{"formula": "clean Ru(0001)", "case": "reaction SiH2(NEt2)2 → SiH(NEt2)2* + H* (SiH2(NEt2)2 = bis(diethylamino)silane) at a full inhibitor layer of aniline (bound by aniline → C6H6N* + ½ H2; 1.9 per nm²), 1.57 nm² periodic slab, gas held at 10 Pa", "xc": "transition-state theory on rev-vdW-DF2//r²SCAN+rVV10", "remark": "not checked against measurements; with estimated vibrations", "Arrhenius Ea of the reaction from the adsorbed state at 250 °C [eV]": 0.04, "log10 of the rate constant from the adsorbed state in s⁻¹ at 250 °C": 12.7, "log10(k_rev/s⁻¹) at 250 °C": 12.0, "log10 of the reaction probability at 250 °C": 0.0}